DFT results

AgScTe₂ [P3m1, trigonal] by r2SCAN+rVV10 with the gap of HSE06, with independent particles -> thin-film extinction coefficient (k) at λ = 365 nm 1.34, film refractive index at 365 nm 3.37
GeSbTe₃ [P3̄1m, trigonal] by HSE -> total magnetic moment per atom 0.0 μB/atom
ZnIn5O8 [F-43m] by r2SCAN+rVV10 -> shear modulus μ 51 GPa, E-modulus 137 GPa
MnZrF₆·5H₂O [C2, monoclinic] by r2SCAN+U+rVV10 -> enthalpy of formation -2.0 eV/atom
tetragonal LaC2 [I4/mmm] by rev-vdW-DF2 -> crystal density 5.37 g cm⁻³, energy above the convex hull of competing phases -4 meV atom⁻¹, DOS(EF) 0.35 per eV per atom; vs experimental value: density 5.29 g/cm³ (tetragonal, 298 K)
CuTe (copper(II) telluride) [P3̄m1, trigonal] by r2SCAN+D4 -> bulk modulus 32 GPa
Mg2NbO2F3 [Pnma] by r²SCAN -> r2SCAN-BTE κl ∥ a at room temperature 4.06 W/(m·K), b-axis lattice thermal conductivity at room temperature from the Boltzmann transport equation with r2SCAN 18.82 W/(m·K), c-axis lattice thermal conductivity at room temperature from the Boltzmann transport equation with r2SCAN 9.12 W/(m·K), cutoff MFP giving half of the total lattice thermal conductivity at room temperature by the BTE with the r2SCAN meta-GGA 20.2 nm, average lattice thermal conductivity κL at room temperature without isotope scattering (Boltzmann transport equation, r2SCAN) 10.76 W/(m·K), r2SCAN BTE 4ph share of heat-carrying phonon scattering at room temperature 4.9 %
PbMo₃Te₃ [Imma, orthorhombic] by r2SCAN+rVV10 -> crystal density 7.54 g cm⁻³, energy above the convex hull of competing phases 97 meV atom⁻¹, atomization energy per atom 4.28 eV/atom
BiZn₄Sb₇O₁₆ [P1, triclinic] by r2SCAN+rVV10 -> enthalpy of formation -1.4 eV/atom
Hf₆O [R3̄, rhombohedral] by r²SCAN -> cell volume per atom 19 Å³ per atom
W₂₃Si₄₄Bi₈As₂ [P4/mmm, tetragonal] by r²SCAN -> cell volume per atom 16 Å³ per atom
Be₂TeSe [I4̄2d, tetragonal], temperature: 300, mass of: Be, mass: 24.3 by Boltzmann equation in r2SCAN+rVV10, with Be's mass set to 24.3 -> relative coherence contribution to the lattice thermal conductivity at room temperature (BTE, r2SCAN, one element's mass changed) 0.50 %, four-phonon contribution to the total scattering rate of heat-carrying phonons at room temperature with one element's mass modified (BTE, r2SCAN) 8.3 %, mean free path above which phonons carry half of the heat at room temperature (Boltzmann transport equation, r²SCAN, altered mass for one element) 239.6 nm, lattice thermal conductivity along the a axis at room temperature from the Boltzmann transport equation in r2SCAN with the atomic mass of one element changed 40.00 W/(m·K), b-direction κph at room temperature from the Peierls–Boltzmann equation at the r²SCAN level, with one element assigned a different atomic mass 40.00 W/(m·K), c-axis lattice thermal conductivity at room temperature from the Boltzmann transport equation in r2SCAN with the atomic mass of one element altered 40.74 W/(m·K)
L10 PtHg by the bands' velocities (r2SCAN, with PBEsol's spin-orbit correction) -> ħω_p (r2SCAN, incl. any SOC correction) 6.62 eV
In3GaS4 [P21/m] by r²SCAN -> ion-clamped dielectric constant (r²SCAN) 8.11
zincblende gallium(III) nitride [F4̄3m, cubic] by r²SCAN -> r2SCAN-BTE κl ∥ a at room temperature 224.11 W/(m·K), b-axis lattice thermal conductivity at room temperature from the Boltzmann transport equation with r2SCAN 224.11 W/(m·K), c-axis lattice thermal conductivity at room temperature from the Boltzmann transport equation with r2SCAN 224.11 W/(m·K), cutoff MFP giving half of the total lattice thermal conductivity at room temperature by the BTE with the r2SCAN meta-GGA 291.0 nm, average lattice thermal conductivity κL at room temperature without isotope scattering (Boltzmann transport equation, r2SCAN) 323.23 W/(m·K), r2SCAN BTE 4ph share of heat-carrying phonon scattering at room temperature 6.0 %; vs experimental value: GaN (P63mc): thermal conductivity 2 W/(cm K) (single crystal, 1e+18 carriers per cm³, in the basal plane, 298 K, n-type, laser flash), thermal conductivity 2 W/(cm K), or 200 W/(m K) (single crystal, 1e+18 carriers per cm³, along c, 298 K, n-type, laser flash)
CuBeAlO₃ [P3m1, trigonal] by r²SCAN -> bulk modulus 199 GPa